* ZrTi2SnTe8 (space group C2/m): PBE+D3(BJ) volume 28 Å³/atom
* ordered PbSnSe1.5S0.5 (space group I4/mmm), at p = 2 GPa: DFT-r2SCAN volume 27 Å³/atom